DFT results

[LAK on r2SCAN geometries] melt-quenched amorphous InGaZnO4 (quench rate 270 K/ps), O atom (bonded to 2 In and 2 Ga; 2.81 Å from the defect) at interstitial H (charge +1; as a hydroxyl; nearest metals Zn at 2.5 Å, In at 2.8 Å, In at 2.8 Å, Ga at 3.0 Å and In at 3.1 Å) (remark: such values missed their lab check; a learned potential made the glass): C_Q(¹⁷O) = 3.05 MHz